DFT results

* SmPdIn in P-62m: r2SCAN plasma frequency 3.53 eV, rms Fermi velocity 3.21 ×10⁵ m/s, resistivity times mean free path 17.1 ×10⁻¹⁶ Ω m², lowest plasma frequency 2.90 eV, highest plasma frequency 4.53 eV, resistivity times mean free path along best axis 10.4 ×10⁻¹⁶ Ω m²
* Na2ScInSi4O12 in C2: HSE06 computed band gap 6.3 eV